DFT results

PtNi3GeSi3 (Pm) by r2SCAN (remark: doubtful: it includes the strain energy of another functional's geometry) -> formation energy per atom -0.47 eV per atom
ordered SnS<sub>0.25</sub>Se<sub>0.75</sub> (P4/mmm, No. 123) by PBEsol -> formation energy per atom -0.45 eV per atom
K<sub>2</sub>AgF<sub>4</sub> (potassium tetrafluoroargentate(II)) (Cmmm, No. 65) by LDA (remark: doubtful: it includes the strain energy of another functional's geometry) -> formation energy per atom -2.10 eV per atom
Pb<sub>3</sub>ZrTi<sub>2</sub>O<sub>9</sub> (Pm, No. 6) by PBEsol -> formation energy per atom -2.46 eV per atom
Ta4Ti3C7 (Cm) by SevenNet-0 (machine-learned potential) -> formation energy per atom -0.81 eV per atom
Fe<sub>2</sub>CoNi (Pmma, No. 51) by PBEsol -> formation energy per atom 0.01 eV per atom
Sn5Ge5Si6 (Cm) by PBE (remark: doubtful: it includes the strain energy of another functional's geometry) -> formation energy per atom 0.15 eV per atom
GeScSbTe<sub>4</sub> (R3m, No. 160) by r2SCAN (remark: doubtful: it includes the strain energy of another functional's geometry) -> formation energy per atom -0.54 eV per atom
Mg2Cd3S4Se (Imm2) by PBEsol -> formation energy per atom -0.88 eV per atom
Sn3Ge3Si2 (P3m1) by PET-MAD-S 1.6 (machine-learned potential) -> formation energy per atom 0.09 eV per atom
CoNi<sub>2</sub>RhAl<sub>4</sub> (Fmm2, No. 42) by LDA (remark: doubtful: it includes the strain energy of another functional's geometry) -> formation energy per atom -0.78 eV per atom
ordered Cd<sub>0.5</sub>Zn<sub>0.5</sub>Te (P3m1, No. 156) by PBE -> formation energy per atom -0.45 eV per atom
InAl<sub>2</sub>Sb<sub>3</sub> (Cm, No. 8), Cm ordering, 50% unlike pairs by rSCAN (remark: doubtful: it includes the strain energy of another functional's geometry) -> formation energy per atom -0.25 eV per atom
BiIn<sub>3</sub>O<sub>6</sub> (R3, No. 146) by PBE -> formation energy per atom -1.42 eV per atom
Fe<sub>2</sub>PtPd (I4/mmm, No. 139) by PBEsol -> formation energy per atom -0.13 eV per atom
PbCaFeTaO6 (F-43m) by PBE -> formation energy per atom -2.09 eV per atom